DFT results

CO2Ti6 (space group Pnnm, no. 58), (001) face, 4.4 Å thin film by r²SCAN+D3(BJ)-ATM -> work function 3.31 eV
PdTi4 (space group I4/mmm, no. 139), (101) face, 9.1 Å thin film by r²SCAN+SOC -> work function 3.28 eV
CoIn2NiSb2 (space group R3m, no. 160), (11-20) face, 6.5 Å thin film by HSE06 -> work function 4.55 eV
AgAuInPd (space group I-4m2, no. 119), (100) face, 6.2 Å thin film by optPBE-vdW -> work function 4.62 eV
MgLaPd2Al (space group P4/nmm), (100) surface, 12.8 Å film by MVS -> work function 3.47 eV
Hf5In (space group P-62m, no. 189), (10-10) face, 9.4 Å thin film by r²SCAN+D3(BJ) -> work function 3.22 eV
AuBa2GeIr (space group P4/nmm, no. 129), (110) face, 4.3 Å thin film by PBEsol (remark: doubtful) -> work function 3.02 eV
Sb4Sc5Te (space group I4/m, no. 87), (001) face, 8.7 Å thin film by PBEsol -> work function 3.91 eV
InMgRhZr (space group F-43m, no. 216), (110) face, 9.3 Å thin film by vdW-DF-C09 -> work function 3.38 eV
TaPt2, (001) film, about 10 Å thick by optB86b-vdW -> work function 5.13 eV
LaPt2Zn4 (space group P4_2/mnm, no. 136), (001) face, 10.5 Å thin film by PBEsol -> work function 4.11 eV
Ag3Cu4 (space group I4/mmm), (100) surface, 7.1 Å film by PBEsol -> work function 4.37 eV
RhNiCu2 (space group C2/m), (010) surface, 7.7 Å film by HSE06 (remark: doubtful) -> work function 4.32 eV
Pr2O2Te (space group I4/mmm), (101) surface, 3.8 Å film by PBEsol+SOC -> work function 2.52 eV
Pd2Te3 (space group R-3c, no. 167), (10-11) face, 8.6 Å thin film by r²SCAN -> work function 4.95 eV
TiIn (space group Pmma), (001) surface, 10.2 Å film by PBEsol -> work function 4.74 eV
ZrTi3Nb3 (space group P21/m), (001) surface, 14.6 Å film by r²SCAN -> work function 3.23 eV
CaCo4Ge4La (space group P4/mmm, no. 123), (101) face, 11.1 Å thin film by PBEsol -> work function 4.38 eV
Mg2PtPd3 (space group Cmmm), (010) surface, 12.1 Å film by r²SCAN+SOC -> work function 4.44 eV
Nb3Au2 (space group I4/mmm), (110) surface, 4.8 Å film by r²SCAN -> work function 4.44 eV
Nb5Ta4Ti (space group P4/mmm, no. 123), (101) face, 9.6 Å thin film by r²SCAN+SOC -> work function 3.67 eV
BaAuO2 (space group P63/mmc), (11-20) surface, 6.3 Å film by r²SCAN+D3(BJ) -> work function 4.50 eV
Al4FeY (space group Pmma, no. 51), (001) face, 6.7 Å thin film by r²SCAN -> work function 3.68 eV
Mg2In7 (space group P-31m), (0001) surface, 21.9 Å film by HISS (remark: doubtful: the k-mesh, or the interpolation on it, may be too coarse) -> work function 4.13 eV
BiGe2HfO8 (space group I-4m2, no. 119), (100) face, 6.8 Å thin film by HSEsol (remark: doubtful) -> work function 7.29 eV
N2TeU2 (space group I4/mmm, no. 139), (101) face, 7.3 Å thin film by r²SCAN -> work function 2.52 eV
AuCuZr (space group P-6m2, no. 187), (11-20) face, 11.2 Å thin film by r²SCAN+SOC -> work function 4.32 eV
Ag5Sc6Sn (space group Immm, no. 71), (001) face, 7.2 Å thin film by HSE06 -> work function 3.69 eV
ordered Mg0.8Zn0.2Rh (space group P4/mmm, no. 123), (110) face, 6.5 Å thin film by HSE06 -> work function 4.41 eV
Ta2W5 (space group R-3m), (0001) surface, 6.4 Å film by r²SCAN -> work function 4.25 eV
AgAl6 (space group I4/mmm, no. 139), (101) face, 8.6 Å thin film by PBEsol -> work function 3.96 eV
MgRu2Sn2 (space group P4/mbm, no. 127), (100) face, 3.7 Å thin film by TM -> work function 4.40 eV